First-principles data

| Formula | Symmetry | Method | Result |
|---|---|---|---|
| BiMoO3 | P-1 | r²SCAN+rVV10 | energy of formation -1.72 eV/atom |
| Co3H | P6_3/mmc | r2SCAN | shear modulus 116 GPa; Young's modulus 296 GPa |
| B12MoTi3V2 | P6/mmm | a learned potential, quasi-harmonic to first order, on a structure that the potential relaxed and DFT didn't | thermal expansion along c at 300 K by a learned potential 9.0 10⁻⁶/K |
| FeLa2O6Rh | P2_1/c | r²SCAN+U | bulk modulus 182 GPa |